{"formula": "InGaZnO4 (amorphous)", "case": "O atom (neighbours Ga at 1.84 Å (which has 5 O), Zn at 1.97 Å (4 O), In at 2.10 Å (4 O)), no defects, quench #6, broadening = 1 eV, energy calibrated to expt. ZnO peak", "xc": "LAK with a full core hole on r2SCAN geometries", "remark": "such values missed their lab check; a learned potential made the glass", "O K-edge onset energy (σ = 0.25 Mb) [eV]": 531.01, "centre of gravity of the oxygen K-edge X-ray absorption spectrum over 528–548 eV [eV]": 538.79, "E_peak (O K-edge XAS, peak 1 of 3) [eV]": 534.6, "O K-edge photoabsorption peak location (no. 2 of 3) [eV]": 538.9, "photon energy at the 3rd of 3 O K-edge absorption maxima [eV]": 545.5}